Computed values

At the a calculation of the electrons' pair interaction (RPA screening on LDA's bands) level, BIr$_{6}$Mg$_{2}$ (Fm$\bar{3}$m) shows an electron-electron repulsion parameter μ of 0.35.
According to a calculation of the electrons' pair interaction (RPA screening on LDA's bands), CoNi$_{2}$Sn$_{4}$ (C2/m) has an electron-electron repulsion parameter μ of 0.31.